{"formula": "second reaction intermediate for cleavage of the Si–N bond in Si(NH2)2(OH)-NH2 (silicon nitride cluster model) by H2F3⁻ in aqueous solution", "case": "3 further explicit waters, etchant at 1 mol/L, associative path; at this point: adduct", "xc": "B3LYP-D4/C-PCM", "Si-N distance (bond to the leaving group) [Å]": 1.980, "Si-F distance (new bond) [Å]": 1.724, "angle between the new bond and the bond to the leaving group [degrees]": 177}
{"formula": "the second transition state in the aqueous cleavage of the Si-N bond of Si(CH3)2(NH2)-NHSiH3 (a cluster model of SiCN) by H2F3⁻", "case": "3 further explicit waters, etchant at 1 mol/L, associative path; at this point: H transfer", "xc": "B3LYP-D4/C-PCM", "Si-N distance (bond to the leaving group) [Å]": 1.838, "magnitude of the imaginary frequency [cm-1]": 954}
{"formula": "third intermediate in the aqueous cleavage of the Si-N bond of Si(NHSiH3)F2-NHSiH3 (a cluster model of silicon nitride) by HF2⁻ with NH4⁺", "case": "3 further explicit waters, etchant at 1 mol/L, its parts already together, associative path; at this point: adduct", "xc": "B3LYP-D4/C-PCM", "Si-N distance (bond to the leaving group) [Å]": 1.808}
{"formula": "the first transition state in the aqueous cleavage of the Si-N bond of Si(NH2)3-NH2 (a cluster model of silicon nitride) by water", "case": "2 further explicit waters, in pure water, associative path; at this point: Si-O forms", "xc": "B3LYP-D4/C-PCM", "Si-N distance (bond to the leaving group) [Å]": 1.869, "magnitude of the imaginary frequency [cm-1]": 122, "Si-O distance (forming bond) [Å]": 2.582, "angle between the forming bond and the bond to the leaving group [degrees]": 71}
{"formula": "second transition state in the aqueous cleavage of the Si-N bond of Si(OSi(OH)3)(OH)2-NHSiH3 (a cluster model of nitride with silica on it) by H3PO4 with H3O⁺", "case": "3 further explicit waters, etchant at 1 mol/L, its parts already together, associative path; at this point: Si-N breaks", "xc": "B3LYP-D4/C-PCM", "Si-N distance (bond to the leaving group) [Å]": 2.602, "magnitude of the imaginary frequency [cm-1]": 116}